First-principles data

Compound; Case; Functional; Remark; Ionization energy from the bulk VBM at the positive polar surface [eV]; Ionization energy from the bulk VBM at the negative polar surface [eV]
unsupported (100) nanosheet comprising 6 cationic layers of orthorhombic Pca21-Hf0.5Zr0.5O2; c as the polar axis, Hf layers alternating with Zr layers, each surface carrying 4 adsorbed H2O per 26 Å²; HSE06 on r2SCAN+rVV10 geometries; "this method missed its lab check; some molecules are loosely bound and turn easily; sensitive to the arrangement of H; the k-mesh can miss a band edge"; 6.28; 6.57